Calculated properties

| compound | symmetry | theory | reflectance (450 nm) [%] | reflectance (550 nm) [%] | reflectance (633 nm) [%] | reflectance (650 nm) [%] |
|---|---|---|---|---|---|---|
| La$_2$Zn$_5$Al$_3$ | P-4m2, #115 | DFT (r2SCAN) | 58 | 60 | 57 | 57 |
| La3Ni4Sn4 | Immm | DFT (r2SCAN) | 40 | 42 | 43 | 44 |
| ZrTaSi$_2$As$_2$ | P4mm, #99 | DFT (r2SCAN) | 51 | 47 | 43 | 42 |
| CuCr$_2$Se$_4$ | Fd-3m, #227 | DFT (r2SCAN) | 35 | 34 | 34 | 34 |
| Pd$_6$Au$_2$Sb | C2/m, #12 | DFT (r2SCAN) | 57 | 64 | 67 | 67 |
| Ag$_5$Au$_6$Sb | Immm, #71 | DFT (r2SCAN) | 57 | 70 | 75 | 76 |
| Pd$_7$SbAs$_2$ | I4/mmm, #139 | DFT (r2SCAN) | 43 | 52 | 59 | 59 |
| LaYSc$_6$ | P-6m2, #187 | DFT (r2SCAN) | 61 | 58 | 56 | 55 |
| Y$_6$Zn$_5$Ge | Cmmm, #65 | DFT (r2SCAN) | 53 | 53 | 54 | 54 |
| ScNb$_2$Ge$_2$ | P4/mbm, #127 | DFT (r2SCAN) | 49 | 52 | 51 | 51 |
| HfPt$_2$Au | Pmmn, #59 | DFT (r2SCAN) | 49 | 49 | 52 | 52 |
| AgZn$_2$Ga$_8$ | C2/m, #12 | DFT (r2SCAN) | 76 | 75 | 76 | 76 |
| Sr$_2$MgPd$_2$Al | Ibam, #72 | DFT (r2SCAN) | 51 | 68 | 71 | 72 |
| Sc$_3$Ru$_2$PdSn$_3$ | P-62m, #189 | DFT (r2SCAN) | 52 | 46 | 46 | 46 |
| Pd$_8$Ag$_2$Bi | C2/m, #12 | DFT (r2SCAN) | 57 | 60 | 63 | 63 |
| ScTaSn | P4/nmm, #129 | DFT (r2SCAN) | 51 | 49 | 56 | 56 |
| Ti$_6$AlSn | P-6m2, #187 | DFT (r2SCAN) | 51 | 55 | 56 | 55 |
| LaSc$_2$Cu | P4/mmm, #123 | DFT (r2SCAN) | 61 | 65 | 64 | 64 |
| BaIn2As2 | P63/mmc | r2SCAN+rVV10 | 46 | 42 | 39 | 38 |
| Pd4Ag3Sb | I4/mmm | DFT (r2SCAN) | 54 | 56 | 60 | 60 |
| Y3RuIn3Si2 | P-62m | DFT (r2SCAN) | 52 | 45 | 47 | 47 |
| SrYRh$_2$ | P4/mmm, #123 | DFT (r2SCAN) | 43 | 44 | 50 | 52 |
| Mg2PdSn2 | C2/m | DFT (r2SCAN) | 57 | 56 | 57 | 57 |
| La$_5$Pb$_3$Sb | P6$_3$/mcm, #193 | DFT (r2SCAN) | 42 | 48 | 47 | 46 |
| La$_5$Co$_2$Zn$_2$ | Cmce, #64 | DFT (r2SCAN) | 57 | 61 | 62 | 62 |
| B2 ScAl | - | DFT (r2SCAN) | 55 | 61 | 62 | 62 |
| Hf3Rh4Ag | R-3m | DFT (r2SCAN) | 43 | 40 | 44 | 46 |
| SrCa$_3$Au | Pm-3m, #221 | DFT (r2SCAN) | 49 | 63 | 66 | 66 |
| Ag$_2$SbAsTe$_4$ | P2/m, #10 | r2SCAN+rVV10 | 79 | 77 | 74 | 73 |
| Ir$_3$Ge$_2$ | Cmcm, #63 | DFT (r2SCAN) | 50 | 49 | 50 | 51 |
| SrScAl4 | F-43m | DFT (r2SCAN) | 59 | 63 | 58 | 57 |
| YPd2Ga3 | P6/mmm | DFT (r2SCAN) | 40 | 52 | 56 | 56 |